At the r2SCAN+U level, Mg3Mn3O4(BO3)2 (space group P1) shows a mean Bader atomic volume of magnesium of 4.6 Å³, a mean Bader atomic volume of manganese of 8.6 Å³, a mean Bader atomic volume of boron of 1.5 Å³ and a mean Bader atomic volume of oxygen of 13.3 Å³.
According to DFT-r2SCAN, LaCo3B (lanthanum cobalt boride) (space group Imma) has a mean Bader atomic volume of lanthanum of 21.2 Å³, a mean Bader atomic volume of cobalt of 14.2 Å³ and a mean Bader atomic volume of boron of 9.7 Å³.
At the DFT-r2SCAN level, Sr2Rh4BiSb3 (strontium rhodium bismuth antimonide) (space group P-4m2) shows a mean Bader atomic volume of strontium of 18.9 Å³, a mean Bader atomic volume of rhodium of 22.5 Å³, a mean Bader atomic volume of bismuth of 24.6 Å³ and a mean Bader atomic volume of antimony of 24.6 Å³.
At the DFT-r2SCAN level, LaMgPt2Al (space group I-4m2) shows a mean Bader atomic volume of lanthanum of 21.6 Å³, a mean Bader atomic volume of magnesium of 5.7 Å³, a mean Bader atomic volume of platinum of 32.7 Å³ and a mean Bader atomic volume of aluminum of 9.0 Å³.
At the r2SCAN+rVV10 level, TlUBr6 (space group Cc) shows a mean Bader atomic volume of thallium of 32.4 Å³, a mean Bader atomic volume of uranium of 18.6 Å³ and a mean Bader atomic volume of bromine of 38.2 Å³.
At the r2SCAN+rVV10 level, LiInGaI3 (lithium indium gallium iodide) (space group P21/m) shows a mean Bader atomic volume of lithium of 4.1 Å³, a mean Bader atomic volume of indium of 31.9 Å³, a mean Bader atomic volume of gallium of 24.2 Å³ and a mean Bader atomic volume of iodine of 49.6 Å³.
At the r2SCAN+rVV10 level, Gd5CoSb2 (gadolinium cobalt antimonide) (space group Pnma) shows a mean Bader atomic volume of gadolinium of 21.8 Å³, a mean Bader atomic volume of cobalt of 28.7 Å³ and a mean Bader atomic volume of antimony of 38.9 Å³.
According to r2SCAN+rVV10, SrZn2Sb2 (strontium zinc antimonide) (space group P-3m1) has a mean Bader atomic volume of strontium of 20.3 Å³, a mean Bader atomic volume of zinc of 17.9 Å³ and a mean Bader atomic volume of antimony of 38.9 Å³.
According to DFT-r2SCAN, RbNa2SbF6 (space group R3) has a mean Bader atomic volume of rubidium of 25.4 Å³, a mean Bader atomic volume of sodium of 8.3 Å³, a mean Bader atomic volume of antimony of 20.1 Å³ and a mean Bader atomic volume of fluorine of 16.3 Å³.
According to DFT-r2SCAN, Ti4CoGa3 intermetallic (space group P4/mmm) has a mean Bader atomic volume of titanium of 11.4 Å³, a mean Bader atomic volume of cobalt of 16.3 Å³ and a mean Bader atomic volume of gallium of 19.2 Å³.
According to DFT-r2SCAN, KAc2NbO6 (space group C2/m) has a mean Bader atomic volume of potassium of 19.0 Å³, a mean Bader atomic volume of actinium of 21.9 Å³, a mean Bader atomic volume of niobium of 10.6 Å³ and a mean Bader atomic volume of oxygen of 16.0 Å³.
According to DFT-r2SCAN, Zr2ZnN (zirconium zinc nitride) (space group R-3m) has a mean Bader atomic volume of zirconium of 14.4 Å³, a mean Bader atomic volume of zinc of 23.1 Å³ and a mean Bader atomic volume of nitrogen of 12.4 Å³.
According to DFT-r2SCAN, Mg4AuSn3 intermetallic (space group P4/mmm) has a mean Bader atomic volume of magnesium of 7.3 Å³, a mean Bader atomic volume of gold of 33.3 Å³ and a mean Bader atomic volume of tin of 37.8 Å³.
According to r2SCAN+U, Co2Fe3W(PO4)6 (space group R3) has a mean Bader atomic volume of cobalt of 10.8 Å³, a mean Bader atomic volume of iron of 7.4 Å³, a mean Bader atomic volume of tungsten of 9.7 Å³, a mean Bader atomic volume of phosphorus of 2.8 Å³ and a mean Bader atomic volume of oxygen of 15.1 Å³.
At the DFT-r2SCAN level, Sc3Cu intermetallic (space group Immm) shows a mean Bader atomic volume of scandium of 15.9 Å³ and a mean Bader atomic volume of copper of 29.9 Å³.
At the DFT-r2SCAN level, FeNi6Ag intermetallic (space group P4/mmm) shows a mean Bader atomic volume of iron of 10.1 Å³, a mean Bader atomic volume of nickel of 11.2 Å³ and a mean Bader atomic volume of silver of 14.5 Å³.
According to r2SCAN+rVV10, GeSbSe2I (space group C2/m) has a mean Bader atomic volume of germanium of 18.2 Å³, a mean Bader atomic volume of antimony of 24.5 Å³, a mean Bader atomic volume of selenium of 29.2 Å³ and a mean Bader atomic volume of iodine of 40.5 Å³.
According to DFT-r2SCAN, Mg3Pt4Ga4 (space group Immm) has a mean Bader atomic volume of magnesium of 5.9 Å³, a mean Bader atomic volume of platinum of 27.2 Å³ and a mean Bader atomic volume of gallium of 14.5 Å³.
According to DFT-r2SCAN, Hf7Pt3 (space group P63mc) has a mean Bader atomic volume of hafnium of 17.4 Å³ and a mean Bader atomic volume of platinum of 29.5 Å³.
According to r2SCAN+U, nickel orthotellurate (space group R-3) has a mean Bader atomic volume of nickel of 9.5 Å³, a mean Bader atomic volume of tellurium of 8.4 Å³ and a mean Bader atomic volume of oxygen of 12.0 Å³.
At the r2SCAN+U level, CsLaCuF6 (cesium lanthanum copper fluoride) (space group Imma) shows a mean Bader atomic volume of cesium of 35.5 Å³, a mean Bader atomic volume of lanthanum of 18.4 Å³, a mean Bader atomic volume of copper of 9.8 Å³ and a mean Bader atomic volume of fluorine of 15.4 Å³.
According to DFT-r2SCAN, Hf2Ta2Ru intermetallic (space group I4/mmm) has a mean Bader atomic volume of hafnium of 14.7 Å³, a mean Bader atomic volume of tantalum of 19.8 Å³ and a mean Bader atomic volume of ruthenium of 22.4 Å³.
At the DFT-r2SCAN level, Hf3AsN (space group Cmcm) shows a mean Bader atomic volume of hafnium of 15.0 Å³, a mean Bader atomic volume of arsenic of 22.8 Å³ and a mean Bader atomic volume of nitrogen of 12.2 Å³.
At the r2SCAN+U level, CuTeF6 (space group Cc) shows a mean Bader atomic volume of copper of 10.9 Å³, a mean Bader atomic volume of tellurium of 14.5 Å³ and a mean Bader atomic volume of fluorine of 14.9 Å³.